DFT results

compound & space group & experimental value & functional & result \\
\hline
BaCeO3 & Pnma & - & r²SCAN & field gradient Vzz (Ba) -8.00 ×10²¹ V/m²; field gradient's asymmetry (Ba) 0.01; quadrupole coupling size (Ba) 45.7 MHz; highest NQR line (Ba) 22.8 MHz; field gradient Vzz (Ce) 3.22 ×10²¹ V/m²; field gradient's asymmetry (Ce) 0.95 \\
In₂TeS₂ & I4₁md, #109 & - & r²SCAN+rVV10 shifted to the HSE06 gap & refractive index at long wavelengths 2.42; electronic permittivity 5.87; refractive index at 589 nm 2.62; birefringence at long wavelengths 0.066; birefringence at 589 nm 0.057; onset of direct absorption at 1 per μm 2.55 eV \\
K₂CdZn₂Te₄ & C2/m, #12 & - & r²SCAN+rVV10 & mean Bader basin volume (K) 22.8 Å³; mean Bader basin volume (Cd) 20.3 Å³; mean Bader basin volume (Zn) 16.1 Å³; mean Bader basin volume (Te) 45.2 Å³ \\
Ti₂VAuC & P4/mmm, #123 & - & r²SCAN & nearest neighbours (V–C) 1.99 Å; nearest neighbours (Ti–C) 2.09 Å; nearest neighbours (Ti–Au) 2.89 Å \\
Fr₅AmO₆ & C2/m, #12 & - & r²SCAN & sizes of spin moments (with spin-orbit coupling, Am) 0.22 μB; net spin moment (with spin-orbit coupling) 0.38 μB per formula unit \\
Y₂Mo₃O₁₂ & Pba2, #32 & Y2Mo3O12 (phase not stated): optical gap = 4.1 eV (undoped, sol-gel sample, absorbs water, optical absorption) & HSE06 & theoretical least direct gap 5.05 eV; theoretical band gap with spin-orbit coupling 5.03 eV \\
CaNiTi(PO4)3 & R3c & - & HSE06 & theoretical gap of one spin 4.26 eV \\
MnScCl₆ & C2, #5 & - & r²SCAN+U+rVV10 & mean Bader basin volume (Mn) 9.4 Å³; mean Bader basin volume (Sc) 9.6 Å³; mean Bader basin volume (Cl) 29.3 Å³ \\
MgAu4Al & C2/m & - & r²SCAN & reflectance (450 nm) 57 %; reflectance (550 nm) 63 %; reflectance (633 nm) 74 %; reflectance (650 nm) 76 % \\
V₄AlC₂Sb & P6̄m2, #187 & - & r²SCAN & elastic constant (C11) 286 GPa; elastic constant (C12) 102 GPa; elastic constant (C13) 109 GPa; elastic constant (C33) 257 GPa; elastic constant (C44) 66.1 GPa \\
Eu₃SbO₇ & Cmcm, #63 & - & HSE06 & theoretical band gap 2.83 eV \\
ScZnGa & P6₃mc, #186 & - & r²SCAN & field gradient Vzz (Sc) -1.95 ×10²¹ V/m²; field gradient's asymmetry (Sc) 0.00; quadrupole coupling size (Sc) 10.3 MHz; highest NQR line (Sc) 2.22 MHz; field gradient Vzz (Zn) 2.94 ×10²¹ V/m²; field gradient's asymmetry (Zn) 0.00 \\